Simulation summary

formula; symmetry; functional; calculated band gap [eV]
rhombohedral YAlPAs; R3m; LDA; 1.12